When In5NP3As (space group No. 44) is calculated with SevenNet-l3i5 (machine-learned potential), the Θ_D (elastic) is 281.6 K. We ran PET-OMAD-S (machine-learned potential) on SnSi5 (space group No. 44) and found that its Θ_D (elastic) is 412.9 K. We ran MACE-MPA-0 (machine-learned potential) on Sn2CdZnBa2 (space group No. 12) and found that its Θ_D (elastic) is 189.8 K. We ran GGA-PBEsol on Nb2Ru2CN3 (space group P2/m) and found that its Θ_D (elastic) is 570.0 K.